Computed values

compound; space group; system; method; D(E) averaged from about 0.4 eV below to about 0.4 eV above EF [states/eV per atom]
Ir₂Zn₂Ga; P4/mbm; Sn dopant on a Zn site, 1 of 12 replaced; r2SCAN+SOC; 0.313